First-principles data

Calculations on the band of the Hf-Cl stretch of Cl bonded to Hf (mixed with the motion of the slab's own bonds; the higher in wavenumber of 2 such; one mode per cell) at the reacting site after the step N-H* + HfCl4 → N-HfCl3* + HCl on Si(100)-(2×1) with 0.5 ML NH₂ and 0.5 ML H (one of each on every dimer, NH₂ all on one side of the row) (cell area 1.2 nm²) with DFT (PBEsol) (remark: not checked against measurements; the product may have lower forms; less sure, as it couples to atoms that were held; rough, from few k-points) yield an IR intensity per cell summed over both in-plane directions of 26 km/mol.